DFT results

compound & system & theory & remark & log10 of the equilibrium site occupancy (fraction of sites) by the intact molecule at 400 °C, neglecting reactions \\
\hline
amorphous SiO2 with 4.1 OH/nm² & MoO2Cl2 adsorbed on a full inhibitor layer of butanoic acid (bound by nPrCOOH + OH* → C4H7O2* + H2O; 3.4 per nm²), lateral cell area 1.45 nm², under 10 Pa of gas & transition-state theory on optB88-vdW//r2SCAN+rVV10 & not checked against measurements; one patch of a glass that a learned potential made; the slab has a lower form; with estimated vibrations & -7.2 \\